Computed values

Q: What does optB88-vdW//r2SCAN+rVV10 give for the reaction [C5HF6O2]* + Ru(EtCp)2 → EtCp* + [C5HF6O2]Ru(EtCp)* (Ru(EtCp)2 = bis(ethylcyclopentadienyl)ruthenium) at a full inhibitor layer of hexafluoroacetylacetone (enol) (bound by Hhfac → C5HO2F6* + ½ H2; 2.8 per nm²) on clean (100) surface of TiN (cell footprint 1.78 nm²) (remark: not checked against measurements; from a constrained structure, not a true saddle; its electronic state is in doubt)?
A: The ΔE‡ relative to the separated reactants is 7.86 eV and the reaction barrier from the adsorbed state is 8.70 eV.

Task: estimate the optB88-vdW//r2SCAN+rVV10 result for the reaction N-H* + Ru(EtCp)(NC4H4) → N-Ru(EtCp)* + pyrrole (Ru(EtCp)(NC4H4) = (ethylcyclopentadienyl)(pyrrolyl)ruthenium) at a full inhibitor layer of acetic acid (bound by AcOH + NH2* → C2H3O2* + NH3; 4.3 per nm²) on amorphous Si3N4 with 4.3 NH2 and 4.3 NH per nm² (1.16 nm² cell) (remark: not checked against measurements; its edge-sharing tetrahedra may be unusually reactive; one patch of a glass that a learned potential made; the slab has a lower form).
Answer: ΔE‡ relative to the separated reactants 1.15 eV, reaction barrier from the adsorbed state 2.20 eV, TS energy on the inhibited surface relative to that on the uninhibited surface, each at its best site 1.10 eV, energy of the adsorbed products relative to the separated reactants 0.43 eV and overall reaction energy, separated reactants to separated products 1.59 eV

Task: estimate the rev-vdW-DF2//r2SCAN+rVV10 result for the reaction Hf(NMe2)4 → C8H23HfN4* + H* (by C-H scission; Hf(NMe2)4 = tetrakis(dimethylamido)hafnium) at a full inhibitor layer of acetylacetone (enol) (bound by Hacac → C5H7O2* + ½ H2; 2.5 per nm²) on bare Ru(0001) (1.57 nm² cell) (remark: not checked against measurements; the inhibitors move aside, over an unknown barrier).
Answer: ΔE‡ relative to the separated reactants 0.33 eV, reaction barrier from the adsorbed state 1.16 eV, TS energy on the inhibited surface relative to that on the uninhibited surface, each at its best site 3.17 eV and energy of the adsorbed products relative to the separated reactants -0.51 eV

Q: What does rev-vdW-DF2//r2SCAN+rVV10 give for the reaction HfCl4 → HfCl3* + Cl* at a full inhibitor layer of 1,2,4-triazole (bound by triazole → C2H2N3* + ½ H2; 5.4 per nm²), less one molecule per cell, on clean Cu(111) surface (cell footprint 1.48 nm²) (remark: not checked against measurements; the inhibitors move aside, over an unknown barrier)?
A: The ΔE‡ relative to the separated reactants is -1.30 eV, the reaction barrier from the adsorbed state is 0.16 eV, the TS energy on the inhibited surface relative to that on the uninhibited surface, each at its best site is -0.66 eV and the energy of the adsorbed products relative to the separated reactants is -1.40 eV.

Q: What does rev-vdW-DF2//r2SCAN+rVV10 give for the reaction O-[C4H12NSi]* + HfCp2Me2 → O-Hf(C5H5)2Me* + [C4H12NSi]Me (HfCp2Me2 = bis(cyclopentadienyl)dimethylhafnium) at a full inhibitor layer of bis(dimethylamino)dimethylsilane (bound by SiMe2(NMe2)2 + H* → SiC4H12N* + C2H7N; 2.1 per nm²) on amorphous SiO2 film surface with an areal OH density of 4.1/nm² (cell footprint 1.45 nm²) (remark: not checked against measurements; a higher saddle may lie on the way; from a constrained structure, not a true saddle; one patch of a glass that a learned potential made; the slab has a lower form)?
A: The ΔE‡ relative to the separated reactants is 2.04 eV and the reaction barrier from the adsorbed state is 2.84 eV.

Q: What does optB88-vdW//r2SCAN+rVV10 give for the reaction Si-H* + Hf(NMe2)4 → Si-NMe2* + HfH(NMe2)3 (Hf(NMe2)4 = tetrakis(dimethylamido)hafnium) at a full inhibitor layer of butylphosphonic acid (bound by BuPO3H2 + H* → PC4H10O3* + H2; 5.1 per nm²) on Si(100)-(2×1), with one H on each dimer atom (1.18 nm² cell) (remark: not checked against measurements; a surface atom is drawn up, over an unknown barrier; from a constrained structure, not a true saddle; other bonds change too)?
A: The ΔE‡ relative to the separated reactants is 4.62 eV and the reaction barrier from the adsorbed state is 5.60 eV.

Q: What does ωB97M-V//r2SCAN+rVV10 give for the reaction O-H* + Hf(MeCp)2Me2 → O-Hf(MeCp)2Me* + CH4 (Hf(MeCp)2Me2 = dimethylbis(methylcyclopentadienyl)hafnium) at a full inhibitor layer of butanethiol (bound by BuSH + OH* → C4H9S* + H2O; 3.3 per nm²) on amorphous HfO2 film surface with an areal OH density of 6.7/nm² (cell footprint 1.19 nm²) (remark: not checked against measurements; a surface atom is drawn up, over an unknown barrier; an unconfirmed saddle; one patch of a glass that a learned potential made)?
A: The ΔE‡ relative to the separated reactants is 1.40 eV, the reaction barrier from the adsorbed state is 2.36 eV and the TS energy on the inhibited surface relative to that on the uninhibited surface, each at its best site is 1.84 eV.

Q: What does r2SCAN+rVV10 give for the reaction Ru(tmm)(CO)3 → Ru(tmm)(CO)2* + CO (Ru(tmm)(CO)3 = tricarbonyl(trimethylenemethane)ruthenium) at a full inhibitor layer of acetylacetone (enol) (bound by Hacac + OH* → C5H7O2* + H2O; 3.6 per nm²) on amorphous Al2O3 film surface with an areal OH density of 7.2/nm² (cell footprint 1.11 nm²) (remark: not checked against measurements; a higher saddle may lie on the way; a surface atom is drawn up, over an unknown barrier; an unconfirmed saddle; one patch of a glass that a learned potential made; the slab has a lower form)?
A: The ΔE‡ relative to the separated reactants is 2.20 eV, the reaction barrier from the adsorbed state is 2.77 eV and the TS energy on the inhibited surface relative to that on the uninhibited surface, each at its best site is 1.42 eV.

Task: estimate the r2SCAN+rVV10 result for the reaction C2H5O* + H2 → EtOH + H* at a full inhibitor layer of ethanol (bound by EtOH → C2H5O* + ½ H2; 6.7 per nm²) on clean W(110) surface (cell footprint 1.48 nm²) (remark: this method missed its lab check on layers' densities and losses; a barrierless path may exist; the saddle may be that of another motion).
Answer: ΔE‡ relative to the separated reactants 0.42 eV and largest on-path barrier, referenced to a local minimum along the path 1.71 eV

Task: estimate the optB88-vdW//r2SCAN+rVV10 result for the reaction C4H9S* + H2O → BuSH + OH* at a full inhibitor layer of butanethiol (bound by BuSH → C4H9S* + ½ H2; 6.1 per nm²) on clean Co(0001) surface (cell footprint 1.47 nm²) (remark: r2SCAN+rVV10 missed its lab check on layers' densities and losses; a higher saddle may lie on the way).
Answer: ΔE‡ relative to the separated reactants 1.25 eV and largest on-path barrier, referenced to a local minimum along the path 0.83 eV

Q: What does rev-vdW-DF2//r2SCAN+rVV10 give for the reaction Ru(EtCp)2 → C14H17Ru* + H* (by C-H scission; Ru(EtCp)2 = bis(ethylcyclopentadienyl)ruthenium) at a full inhibitor layer of (dimethylamino)trimethylsilane (bound by SiMe3(NMe2) → SiC5H14N* + ½ H2; 2.0 per nm²) on clean Mo(110) surface (cell footprint 1.54 nm²) (remark: not checked against measurements; the inhibitors move aside, over an unknown barrier)?
A: The ΔE‡ relative to the separated reactants is 0.81 eV, the reaction barrier from the adsorbed state is 1.48 eV, the TS energy on the inhibited surface relative to that on the uninhibited surface, each at its best site is 3.51 eV and the energy of the adsorbed products relative to the separated reactants is -0.15 eV.

Q: What does r2SCAN+rVV10 give for the reaction MoO2Cl2 → MoOCl2* + O* at a full inhibitor layer of 3-hexyne (bound by hexyne → C6H9* + H*; 2.6 per nm²) on clean C54-TiSi2(001) (cell footprint 1.57 nm²) (remark: not checked against measurements; from a constrained structure, not a true saddle; its electronic state is in doubt; the slab has a lower form)?
A: The ΔE‡ relative to the separated reactants is -2.31 eV, the reaction barrier from the adsorbed state is 0.88 eV and the TS energy on the inhibited surface relative to that on the uninhibited surface, each at its best site is 3.02 eV.

Task: estimate the rev-vdW-DF2 on r2SCAN+rVV10 geometries result for the reaction Si-F + HF → Si-F + HF of one molecule with one Si-F bond in Si36F8O68 model of FSG (SiOF) containing 7 atom % F (for one typical Si–F bond of length 1.59 Å, with Si bound to 1 F and 3 O and the departing F bound to 1 Si) (remark: barely checked against measurements; the glass is a bond-switching model; probably about 0.2 eV too low, to judge by coupled cluster on molecules).
Answer: reaction barrier measured from the free molecule and the empty glass 1.12 eV and activation energy relative to the molecule's lowest-energy state next to the bond 1.56 eV

Q: What does optB88-vdW//r2SCAN+rVV10 give for the reaction [C6H5N]H* + HfCl4 → [C6H5N]HfCl3* + HCl at a full inhibitor layer of aniline (bound by aniline → C6H6N* + H*; 2.7 per nm²) on bare NiSi(010), in the setting Pnma, whose b is the shortest axis (1.13 nm² cell) (remark: not checked against measurements; from a constrained structure, not a true saddle; the slab has a lower form)?
A: The ΔE‡ relative to the separated reactants is 0.83 eV and the reaction barrier from the adsorbed state is 2.02 eV.

Q: What does r2SCAN+rVV10 give for the reaction O-[C3H9Si]* + Ru(EtCp)2 → O-Ru(EtCp)* + [C3H9Si]EtCp (Ru(EtCp)2 = bis(ethylcyclopentadienyl)ruthenium) at a full inhibitor layer of (dimethylamino)trimethylsilane (bound by SiMe3(NMe2) + H* → SiC3H9* + C2H7N; 3.0 per nm²), less one molecule per cell, on hydroxylated m-ZrO2(-111) surface (4.5 bridging OH/nm²) (cell footprint 1.33 nm²) (remark: not checked against measurements; from a constrained structure, not a true saddle)?
A: The ΔE‡ relative to the separated reactants is 4.27 eV and the reaction barrier from the adsorbed state is 5.32 eV.

Q: What does optB88-vdW//r2SCAN+rVV10 give for the reaction O-H* + Mo(C6H6)2 → O-Mo(C6H6)(C6H6·H)* on amorphous Ta2O5 film surface with an areal OH density of 4.7/nm² (cell footprint 1.27 nm²) (remark: r2SCAN+rVV10 missed its lab check on barriers; a lower path may exist; a structure isn't fully relaxed; one patch of a glass that a learned potential made; the slab has a lower form)?
A: The ΔE‡ relative to the separated reactants is -0.23 eV.

Q: What does r2SCAN+rVV10 give for the reaction Si-O + H2O → Si-OH + H-O of one molecule with one Si-O bond in glassy La2Si2O7 (one scissile bond of 1.62 Å chosen for a low-energy product, 4 O around the attacked Si, 1 Si and 2 La around the leaving O at 100° and 145° to the scissile bond) (remark: barely checked against measurements; a learned potential made the glass; other bonds change too; probably about 0.2 eV too low, to judge by coupled cluster on molecules; the search is unsure in glasses with a metal; a higher saddle may lie on the way)?
A: The reaction barrier measured from the free molecule and the empty glass is 0.56 eV.

Q: What does r2SCAN+rVV10 give for the reaction Ti-O + H2O → Ti-OH + H-O of one molecule with one Ti-O bond in amorphous TiO2 (mean over 3 typical bonds) (remark: barely checked against measurements; a learned potential made the glass; probably about 0.2 eV too low, to judge by coupled cluster on molecules; the search is unsure in glasses with a metal; at some sites the attacked bond doesn't fully break; at some sites a higher saddle may lie on the way)?
A: The reaction barrier measured from the free molecule and the empty glass is 1.10 eV.

Q: What does r2SCAN on r2SCAN+rVV10 geometries give for the reaction Si-H + CH3OH → Si-OCH3 + H2 of one molecule with one Si-H bond in hydrogenated amorphous silicon carbonitride (SiCN:H) with 39% H (modelled as Si36N22C28H54) (at one 1.49 Å bond picked for a low transition state, with the attacked Si bonded to 1 H, 2 N and 1 C, and the leaving H to 1 Si) (remark: barely checked against measurements; the glass is a bond-switching model; other bonds change too; probably about 0.2 eV too low, to judge by coupled cluster on molecules)?
A: The reaction barrier measured from the free molecule and the empty glass is 1.41 eV and the activation energy relative to the molecule's lowest-energy state next to the bond is 1.69 eV.

Q: What does rev-vdW-DF2 on r2SCAN+rVV10 geometries give for the reaction Si-N + CH3OH → Si-OCH3 + H-N of one molecule with one Si-N bond in amorphous Si44N62H26 (a model of SiN:H at 20 at.% H concentration) (reaction at one typical 1.76 Å bond, where the attacked Si has 4 N ligands and the departing N binds 1 H and 2 Si at 103° and 121° to that bond) (remark: barely checked against measurements; the glass is a bond-switching model; probably about 0.2 eV too low, to judge by coupled cluster on molecules; the attacked bond doesn't fully break)?
A: The reaction barrier measured from the free molecule and the empty glass is 2.60 eV.

Task: estimate the r2SCAN+rVV10 result for the reaction Si-N + HCl → Si-Cl + H-N of one molecule with one Si-N bond in a-SiOCN containing 11 at.% H (Si40O40N18C10H14 cell) (one typical 1.72 Å Si–N bond, bonded neighbours: 2 O and 2 N for the target Si, 3 Si for the outgoing N, whose back-bonds lie at 122° and 127° to the bond) (remark: barely checked against measurements; the glass is a bond-switching model; probably about 0.2 eV too low, to judge by coupled cluster on molecules; the attacked bond doesn't fully break).
Answer: reaction barrier measured from the free molecule and the empty glass 1.40 eV and activation energy relative to the molecule's lowest-energy state next to the bond 0.90 eV

Task: estimate the PBE0-D3(BJ) on r2SCAN+rVV10 geometries result for the reaction Si-O + H2O → Si-OH + H-O of one molecule with one Si-O bond in hybrid organosilica glass (SiCOH) with CH2 substituted for one in four bridging oxygens (simulation cell Si32C16O48H32) (one site chosen for a low-lying TS, d(Si–O) = 1.63 Å, ∠Si–O–Si = 134°, 4 O on the attacked Si, 2 Si on the leaving O) (remark: barely checked against measurements; the glass is a bond-switching model; probably about 0.2 eV too low, to judge by coupled cluster on molecules).
Answer: reaction barrier measured from the free molecule and the empty glass 0.94 eV and activation energy relative to the molecule's lowest-energy state next to the bond 1.45 eV

Q: What does r2SCAN+rVV10 give for the reaction O-H* + MoO2Cl2 → O-MoO2Cl* + HCl at a full inhibitor layer of (dimethylamino)trimethylsilane (bound by SiMe3(NMe2) + H* → SiC3H9* + C2H7N; 2.5 per nm²), less one molecule per cell, on a-Si2N2O surface with 1.7 NH2 nm⁻², 3.4 OH nm⁻² and 3.4 NH nm⁻² (cell footprint 1.18 nm²) (remark: not checked against measurements; its edge-sharing tetrahedra may be unusually reactive; one patch of a glass that a learned potential made; the slab has a lower form)?
A: The ΔE‡ relative to the separated reactants is -0.65 eV, the reaction barrier from the adsorbed state is 0.52 eV and the overall reaction energy, separated reactants to separated products is -0.36 eV.

Q: What does rev-vdW-DF2 on r2SCAN+rVV10 geometries give for the reaction Si-Si + H2O → Si-OH + H-Si of one molecule with one Si-Si bond in Si-rich hydrogenated amorphous silicon nitride (a-SiN:H, 13 at.% H, Si52N56H16 supercell) (arithmetic mean across 3 typical bonds) (remark: barely checked against measurements; the glass is a bond-switching model; probably about 0.2 eV too low, to judge by coupled cluster on molecules; many such bonds gave no path; at some sites the attacked bond doesn't fully break)?
A: The reaction barrier measured from the free molecule and the empty glass is 1.62 eV and the activation energy relative to the molecule's lowest-energy state next to the bond is 1.52 eV.